DFT results

r²SCAN predicts that Ti4Nb2SnB10S2 in P-6m2 has a volume per atom of 11.5 Å^3/atom.
r²SCAN gives Ag₅GaSi₂O₈ in P-4 a volume per atom of 13.6 Å^3/atom.
GGA-PBEsol predicts that Au2CuAl in Pmm2 has a volume per atom of 15.0 Å^3/atom.
r²SCAN gives Sc₃ThZrCN₄ in C2/m a volume per atom of 13.2 Å^3/atom.
r²SCAN gives BaPbBi₄PdTiSi₁₂O₃₆ in P312 a volume per atom of 13.4 Å^3/atom.
r²SCAN gives Mn₄Co₄Ni₄GeSi₃ in P4mm a volume per atom of 11.4 Å^3/atom.
r2SCAN+rVV10 predicts that Cd₁₄TiSe₁₆ in Pma2 has a volume per atom of 28.3 Å^3/atom.
r²SCAN gives Hf₉Zr₁₂N₂₂ in P3m1 a volume per atom of 12.1 Å^3/atom.